DFT results

r2SCAN+rVV10 predicts that a vacuum-separated ZrO₂ (100) slab containing 8 cation planes and constructed from the tetragonal structure (space group P42/nmc) (indexed on a 3.6 × 3.6 × 5.2 Å cell, with 3 × (O added as a peroxide) on each face per 37 Å² cell) (remark: not checked against measurements; it may have no barrier to the lower form; only metastable) has a mean interplanar spacing of cation planes 1 and 2 over both film surfaces, indexed from each surface inwards of 1.899 angstrom, a mean interplanar spacing of cation planes 2 and 3 over both film surfaces, indexed from each surface inwards of 1.772 angstrom, a mean interplanar spacing of cation planes 3 and 4 over both film surfaces, indexed from each surface inwards of 1.800 angstrom and a mean interplanar spacing of cation planes 4 and 5 over both film surfaces, indexed from each surface inwards of 1.803 angstrom.

DD-PBE0 on HSE06 geometries predicts that Al on Hf's site in HfZrO4 (space group Pc) (polar orthorhombic phase, Hf and Zr in alternate (001) planes, charge 0, spin 1/2, about C1 symmetry, nucleus: Al with 6 O at 1.90 to 2.00 Å, part of the defect, 1.97 Å from the atom with the most spin) (remark: a lower, rearranged state exists) has a ²⁷Al nuclear quadrupole coupling constant (NQCC) of 3.21 MHz and a site spin magnetisation (Voronoi-cell integration) of -0.008 electrons.

r2SCAN-D4//ωB97X-D3(BJ) predicts that the gas-phase dissociative electron attachment e⁻ + AsEt3 → AsEt2⁻ + C2H5 (remark: not checked against measurements) has a thermochemical reaction threshold ΔE(0 K) of 1.64 eV.

rev-vdW-DF2//r2SCAN+rVV10 predicts that the reaction HF(g) → F(surface) + 1/2 H2(g) on 0.25 ML O(hcp)-(2×2)/Ru(0001) + 7.9 F(ads) per nm² (1.01 nm² cell) (remark: r2SCAN+rVV10 missed its lab check) has a mean energy of reaction for building up this coverage from zero of -0.19 eV.

scalar-relativistic MP2 predicts that a pair of neutral Li and N atoms in vacuum (lowest electronic state found, relative to the separate atoms) (remark: not checked against measurements) has an interaction energy at a separation of 0.6 Å of 35.72 eV, an interaction energy at a separation of 0.7 Å of 22.96 eV, an interaction energy at a separation of 0.8 Å of 15.51 eV, an interaction energy at a separation of 0.9 Å of 10.54 eV, an interaction energy at a separation of 1 Å of 7.053 eV and an interaction energy at a separation of 1.1 Å of 4.658 eV.

DFT-r2SCAN gives (O₂)_i in amorphous In–Ga–Zn–O (In:Ga:Zn = 3:2:1) (at a site beside a void where it rests at charge 0 as a triplet O2 molecule, with O bonded to Zn at 2.36 Å, and O bonded to no metal) (remark: a learned potential made the glass; not checked against measurements, and a related check on crystals missed; one site in one model) a (0/2-) thermodynamic transition level below the conduction band edge of 0.33 eV, a (0/-) thermodynamic transition level below the conduction band edge of 0.31 eV and a (-/2-) thermodynamic transition level below the conduction band edge of 0.35 eV.

DFT-r2SCAN predicts that Cu at the symmetric Σ7 [1̄11] tilt grain boundary on the (321) plane in bcc Mo (substituting for Mo 2.9 Å from the boundary plane, one solute atom per 0.93 nm²) (remark: this method missed its lab check) has a segregation energy from substitutional solution in bulk molybdenum (negative when the solute is bound) of -0.23 eV.

DFT-HSE06 gives Ga migration by the vacancy mechanism in wurtzite AlN (space group P63mc) (path: the lowest for long-range travel within one plane, on Al's site, paired with a vacancy of Al, charge -3) (remark: a rival form or path lies close; not checked against measurements) a lowest principal value of the migration dipole tensor, P_saddle − ⟨P_ground⟩ with the ground state averaged over its orientations (positive when it dilates the lattice) of -14.2 eV, an intermediate principal value of the saddle-point elastic dipole tensor relative to the orientation-averaged ground state (positive = expansive) of -1.8 eV and a max. principal value of the migration dipole tensor, transition state minus orientational average of the ground state (> 0 for expansion) of 4.1 eV.

r2SCAN-D4//ωB97X-D3(BJ) predicts that gaseous TiH2F (name: fluorodihydridotitanium) (remark: not checked against measurements) has an IE_v of 8.92 eV, an adiabatic ionization potential with rearrangement of the cation of 7.61 eV, an EA (vertical) of 0.92 eV and an AEA of 1.12 eV.

HSE06 on r2SCAN geometries gives a Ga atom (bonded to 4 O; 3.27 Å from the defect) at interstitial H (charge -1; as H on metal; nearest metals Ga at 1.5 Å, Zn at 2.6 Å, Ga at 3.0 Å, Ga at 3.0 Å and Ga at 3.1 Å) in a-InGaZnO (In:Ga:Zn = 1:3:2) (remark: such values missed their lab check; a learned potential made the glass; usually not the lowest form at this charge) a ⁷¹Ga NMR quadrupolar coupling parameter C_Q of -15.4 MHz.

r2SCAN+rVV10 gives the reaction MoCl5 → MoCl4* + Cl* at a full inhibitor layer of butylamine (bound by BuNH2 → C4H10N* + ½ H2; 5.6 per nm²) on bare TiN(100) slab (1.78 nm² cell) (remark: not checked against measurements; from a constrained structure, not a true saddle) an apparent activation energy relative to the separated reactants of -1.52 eV and a TS energy on the inhibited surface relative to that on the uninhibited surface, each at its best site of 4.11 eV.

DFT-r2SCAN gives the 12 O atoms (those within 4 Å of the defect) at an O vacancy (charge +2; the missing O was bonded to 1 In and 3 Zn; nearest metals Zn at 1.7 Å, In at 2.0 Å, Zn at 2.6 Å, Zn at 3.1 Å and Zn at 3.2 Å) in a-In-Zn-O (cation ratio In:Zn = 1:3) (remark: not checked against measurements; a learned potential made the glass; without the cell's charged background, about 0.2 eV higher per unit of positive charge) an average defect-induced change in the initial-state O 1s binding energy of the same atoms of 0.00 eV.

r2SCAN-D4//ωB97X-D3(BJ) predicts that the gas-phase reaction CH3CH2SH + Si(OCH3)(OSiH3)3 → Si(OH)(OSiH3)3 + CH3CH2SCH3 (second reactant: a molecular model of a methoxy group; surface modeled: silica) (remark: not checked against measurements) has a 298 K activation enthalpy for the singlet channel measured from the separated-reactant asymptote of 242.8 kJ/mol.

HSE06-D3(BJ)//r2SCAN+rVV10 gives the reaction YCl3* → Y vacancy + YCl3(g) at a top Y atom (originally bonded to 8 F) on YF₃ (010) (1.66 nm² cell) (remark: not checked against measurements) an energy required for desorption of the etch product of 5.89 eV.

HSE06-D3(BJ) on r2SCAN+rVV10 geometries predicts that H₂/porous graphene (one molecule, free-standing sheet, one C6 ring removed, 6 rim atoms with one H each) (remark: r2SCAN+rVV10 missed its lab check on the few such cases measured) has a physisorption energy (negative if bound) of -0.083 eV.

HSE06 ΔSCF on r2SCAN+rVV10 geometries predicts that an F atom (bonded to Hf of the surface) of intact adsorbed ClF3 on hydroxylated monoclinic HfO2(-111), with 2.3 terminal OH and 2.3 bridging OH per nm² (coverage 0.76 per nm²) (remark: not checked against measurements; partly dissociated, with a bond stretched by over 18%; at best metastable, as a reacted form is lower; less sure, as electrons probably drifted into a level that the hole pulls down) has a F 1s XPS chemical shift with respect to the F atom of gas-phase ClF₃ that is bound to Cl and lies 1.71 Å from its non-hydrogen neighbour of -2.87 eV.